Computed values

Crystal & Space group & Functional & Remark & Result \\
\hline
Hf$_{2}$S$_{3}$ & R$\bar{3}$, No. 148 & DFT (r2SCAN) & - & elastic modulus c$_{11}$ 154 GPa; elastic modulus c$_{12}$ 40.8 GPa; elastic modulus c$_{13}$ 64.9 GPa; elastic modulus c$_{33}$ 144 GPa; elastic modulus c$_{44}$ 65.2 GPa; elastic modulus c$_{14}$ -1.3 GPa \\
VPd4Au & Pmmm & DFT (r2SCAN) & - & elastic modulus c$_{44}$ 95.5 GPa; elastic modulus c$_{55}$ 37.5 GPa; elastic modulus c$_{66}$ 88.5 GPa \\
ZrNi$_{4}$B & P6/mmm, No. 191 & DFT (r2SCAN) & - & elastic modulus c$_{11}$ 347 GPa; elastic modulus c$_{12}$ 126 GPa; elastic modulus c$_{13}$ 148 GPa; elastic modulus c$_{33}$ 367 GPa; elastic modulus c$_{44}$ 81.1 GPa \\
TaVCr & Imma, No. 74 & DFT (r2SCAN) & - & elastic modulus c$_{11}$ 392 GPa; elastic modulus c$_{12}$ 160 GPa; elastic modulus c$_{13}$ 169 GPa; elastic modulus c$_{22}$ 352 GPa; elastic modulus c$_{23}$ 178 GPa; elastic modulus c$_{33}$ 361 GPa \\
Fe$_{2}$CoGe & P4/mmm, No. 123 & DFT (r2SCAN) & - & elastic modulus c$_{11}$ 181 GPa; elastic modulus c$_{12}$ 124 GPa; elastic modulus c$_{13}$ 116 GPa; elastic modulus c$_{33}$ 246 GPa; elastic modulus c$_{44}$ 91.6 GPa; elastic modulus c$_{66}$ 123 GPa \\
Sr$_{2}$AlSi$_{2}$ & C2/m, No. 12 & DFT (r2SCAN) & - & elastic modulus c$_{46}$ -5.4 GPa \\
Mg$_{2}$FeTaO$_{6}$ & P2$_{1}$/m, No. 11 & r²SCAN+U & - & elastic modulus c$_{11}$ 289 GPa; elastic modulus c$_{12}$ 99.5 GPa; elastic modulus c$_{13}$ 120 GPa; elastic modulus c$_{22}$ 350 GPa; elastic modulus c$_{23}$ 112 GPa; elastic modulus c$_{33}$ 362 GPa \\
Ba$_{3}$CaP$_{2}$N$_{6}$ & P$\bar{3}$m1, No. 164 & DFT (r2SCAN) & elastically unstable & elastic modulus c$_{11}$ 168 GPa; elastic modulus c$_{12}$ 55.4 GPa; elastic modulus c$_{13}$ 40.6 GPa; elastic modulus c$_{33}$ 84.4 GPa; elastic modulus c$_{44}$ -26.7 GPa; elastic modulus c$_{14}$ -7.4 GPa \\
C$_{12}$H$_{18}$BaN$_{8}$O$_{10}$ & C2, No. 5 & r²SCAN+rVV10 & - & elastic modulus c$_{11}$ 49.1 GPa; elastic modulus c$_{12}$ 22.1 GPa; elastic modulus c$_{13}$ 29.2 GPa; elastic modulus c$_{22}$ 32.5 GPa; elastic modulus c$_{23}$ 21.1 GPa; elastic modulus c$_{33}$ 38.0 GPa \\
Zn$_{2}$TeO$_{5}$ & C2/c, No. 15 & DFT (r2SCAN) & - & elastic modulus c$_{11}$ 197 GPa; elastic modulus c$_{12}$ 129 GPa; elastic modulus c$_{13}$ 120 GPa; elastic modulus c$_{22}$ 200 GPa; elastic modulus c$_{23}$ 111 GPa; elastic modulus c$_{33}$ 278 GPa \\
CoRh$_{2}$Ir$_{2}$ & Immm, No. 71 & DFT (r2SCAN) & - & elastic modulus c$_{44}$ 200 GPa; elastic modulus c$_{55}$ 123 GPa; elastic modulus c$_{66}$ 212 GPa \\
V$_{6}$IrAs & Pm$\bar{3}$, No. 200 & DFT (r2SCAN) & - & elastic modulus c$_{11}$ 405 GPa; elastic modulus c$_{12}$ 135 GPa; elastic modulus c$_{44}$ 94.5 GPa \\
CrMo2Te4Se2 & R3m & r²SCAN+rVV10 & - & elastic modulus c$_{11}$ 126 GPa; elastic modulus c$_{12}$ 30.4 GPa; elastic modulus c$_{13}$ 18.3 GPa; elastic modulus c$_{33}$ 48.3 GPa; elastic modulus c$_{44}$ 15.2 GPa; elastic modulus c$_{14}$ 1.4 GPa \\
C$_{4}$H$_{6}$S$_{4}$ & P2$_{1}$/c, No. 14 & r²SCAN+rVV10 & - & elastic modulus c$_{44}$ 6.9 GPa; elastic modulus c$_{55}$ 4.7 GPa; elastic modulus c$_{66}$ 6.3 GPa; elastic modulus c$_{15}$ 0.4 GPa; elastic modulus c$_{25}$ -2.3 GPa; elastic modulus c$_{35}$ 4.5 GPa \\
Mn$_{2}$As$_{3}$ & C2/m, No. 12 & DFT (r2SCAN) & - & elastic modulus c$_{44}$ 38.8 GPa; elastic modulus c$_{55}$ 33.7 GPa; elastic modulus c$_{66}$ 47.0 GPa; elastic modulus c$_{15}$ 10.5 GPa; elastic modulus c$_{25}$ -8.5 GPa; elastic modulus c$_{35}$ -7.6 GPa \\
tetragonal MnFe₂AuN & P4/mmm & DFT (r2SCAN) & - & elastic modulus c$_{11}$ 313 GPa; elastic modulus c$_{12}$ 173 GPa; elastic modulus c$_{13}$ 103 GPa; elastic modulus c$_{33}$ 295 GPa; elastic modulus c$_{44}$ 29.3 GPa; elastic modulus c$_{66}$ 87.6 GPa \\